Computed values

1. Mn1 O4 Zn2 in P4322, no. 95: r2SCAN+U G-modulus 71.5 GPa, E 190 GPa, Poisson coefficient 0.33, mass density 5.74 g/cc, incompressibility K 184 GPa, A^U 0.45
2. Ce1 O10 Pa4 in I4/mmm, no. 139: r2SCAN ρλ along the worst axis 128 ×10⁻¹⁶ Ω m²
3. Co1 La2 Pt3 Si4 in P-4m2, no. 115: r2SCAN distance between the nearest cobalt and silicon atoms 2.45 Å, distance between the nearest platinum and silicon atoms 2.45 Å, distance between the nearest lanthanum and platinum atoms 3.25 Å
4. Tl6MgBr8 in Fm-3m: r2SCAN + SOC Eg (r2SCAN+SOC) 2.40 eV
5. Cu1 Mg1 Sn1 in P-62m, no. 189: r2SCAN distance between the nearest copper and tin atoms 2.65 Å, distance between the nearest magnesium and copper atoms 2.81 Å
6. B4 Co4 Nb1 Y1 in P4/mmm, no. 123: r2SCAN g(EF) 0.59 per eV per atom
7. Fe5 Mo1 Ti6 in Immm, no. 71: r2SCAN number of electrons in occupied 3d states per Ti atom 2.9, occupied Ti 3d band center relative to the Fermi level -1.85 eV, number of electrons in occupied 4d states per Mo atom 5.6, occupied Mo 4d band center relative to the Fermi level -1.80 eV, number of electrons in occupied 3d states per Fe atom 6.9, occupied Fe 3d band center relative to the Fermi level -1.90 eV
8. Al2 Ho3 Ni6 in Im-3m, no. 229: r2SCAN real dielectric function ε1(633 nm) -13, Im(ε) at 633 nm 35
9. Sb2 Zn1 Zr1 in P4/mmm, no. 123: r2SCAN number of electrons in occupied 5p states per Sb atom 3.6, occupied Sb 5p band center relative to the Fermi level -3.51 eV
10. YAg2F6 in C2/m: r2SCAN ∂Eg/∂p 15.1 meV/GPa, calculated change in band gap per unit volumetric strain -0.95 eV, calculated volume deformation potential of the minimum direct band gap -1.07 eV, slope of ln(magnetic moment) vs. ln(volume) 0.04, incompressibility K 62.9 GPa
11. Sc1 Sn1 Y1 in P4/nmm, no. 129: r2SCAN stiffness matrix element C11 108 GPa, stiffness matrix element C12 55.6 GPa, stiffness matrix element C13 32.7 GPa, stiffness matrix element C33 159 GPa, stiffness matrix element C44 41.5 GPa, stiffness matrix element C66 71.1 GPa
12. F6 In1 K1 Si1 in P312, no. 149: r2SCAN average electron effective mass 0.82 m_0
13. CaFeAl3 in Pm-3m: r2SCAN ΔEf -0.18 eV/atom
14. La2 Ru2 Y3 in C2/m, no. 12: r2SCAN stiffness matrix element C44 23.1 GPa, stiffness matrix element C55 18.7 GPa, stiffness matrix element C66 23.5 GPa, stiffness matrix element C15 1.4 GPa, stiffness matrix element C25 -0.8 GPa, stiffness matrix element C35 2.7 GPa
15. Ag2 S4 Sb1 Te1 in C2/c, no. 15: r2SCAN Bader volume averaged over Ag sites 19.0 Å³, Bader volume averaged over Sb sites 20.3 Å³, Bader volume averaged over Te sites 24.8 Å³, Bader volume averaged over S sites 22.9 Å³
16. As2 Cs2 V1 in Ibam, no. 72: HSE06 calculated electronic band gap 0.76 eV
17. Fe2 Ti3 in P4/mmm, no. 123: r2SCAN interband ε2 at 0.5 eV 44, interband ε2 at 0.75 eV 41, interband ε2 at 1 eV 30, interband ε2 at 1.25 eV 24, interband ε2 at 1.5 eV 26, interband ε2 at 2 eV 32
18. ZrNbMn2 in P4/mmm: r2SCAN ΔEf 0.00 eV/atom
19. FrLiCdSe2 in I-4m2: r2SCAN+rVV10 average volume per atom 28.7 Å3/atom
20. Ag1 O5 Se1 Tl1 in C2/c, no. 15: r2SCAN electron mass 4° off the c-axis 0.31 m_0, electron effective mass along the b axis 0.36 m_0, effective electron mass at 4° to the a* axis 0.46 m_0
21. w-BN in P63mc: r2SCAN stiffness matrix element C11 977 GPa, stiffness matrix element C12 135 GPa, stiffness matrix element C13 59.4 GPa, stiffness matrix element C33 1064 GPa, stiffness matrix element C44 350 GPa
22. CoPtP in F-43m: r2SCAN interband ε2 at 3 eV 13, interband ε2 at 5 eV 7.5
23. L12 YbTl3: r2SCAN average volume per atom 27.1 Å3/atom
24. Hg2 K2 Se1 Te2 in C2/m, no. 12: r2SCAN+rVV10 mh* (∥ b) 0.34 m_0, effective mass of holes normal to the (100) plane 2.9 m_0, hole effective mass along c 4.6 m_0